With r2SCAN+rVV10, we obtain for a Cl atom (bonded to 2 F, and to O of the surface) of intact adsorbed ClF3 on hydroxylated m-ZrO₂(-111) at a bridging OH coverage of 4.5 nm⁻² (coverage 0.75 × 10¹⁴ cm⁻²) (remark: at best metastable, as a reacted form is lower) a shortest bond length Cl-F of 1.75 Å, a longest bond length Cl-F of 1.76 Å, a bond length Cl-O (to the surface) of 1.91 Å and a height above the adsorbate-free surface's top heavy atom of 1.0 Å.
With r2SCAN+rVV10, we obtain for a Cl atom (in ClF2; bonded to 2 F, and to O of the surface) of reacted ClF3 (split into ClF2 (on O and Zn) and F (on Zn)) on (0001)-oriented wurtzite-phase ZnO, surface-hydroxylated to 5.6 bridging OH groups/nm² (coverage 0.92 × 10¹⁴ cm⁻²) (remark: the slab has an unscreened polarization field; other products may be lower) a shortest bond length Cl-F of 1.82 Å, a longest bond length Cl-F of 1.97 Å, a bond length Cl-O (to the surface) of 1.53 Å and a height above the adsorbate-free surface's top heavy atom of 1.2 Å.